polar orthorhombic (Pca21) HfO2, (101) film at -1% biaxial strain, lowest unconstrained path found for polarization reversal in 32 formula units | HSE06 on r2SCAN+rVV10 geometries (remark: not checked against measurements) | switching barrier 65.6 meV per formula unit
clean (110) facet of Mo, reaction C2H5O* + H2O → EtOH + OH* at a full inhibitor layer of ethanol (bound by EtOH → C2H5O* + ½ H2; 5.9 per nm²), 1.54 nm² cell | rev-vdW-DF2//r2SCAN+rVV10 (remark: r2SCAN+rVV10 missed its lab check on layers' densities and losses; a barrierless path may exist; the reference surface relaxed to a lower form) | transition-state energy (relative to the separated reactants) -0.46 eV